First-principles data

LaSbP2 (Cm), Ca substituting for La, 1 in 9 by PET-OMat-S+D3(BJ) (machine-learned potential) => substitution energy 1.2 eV
lithium niobite (LiNbO2) (P6_3/mmc, No. 194), point defect W_Nb, 1 out of 8 by DFT-HSE06 (remark: doubtful: it includes the strain energy of another functional's geometry) => substitution energy 4.1 eV